DFT results

Crystal; Method; Remark; Energy relative to the rutile structure [meV/atom]
fluorite-type MgH2; DFT-HSE06; doubtful: it includes the strain energy of another functional's geometry; 117.9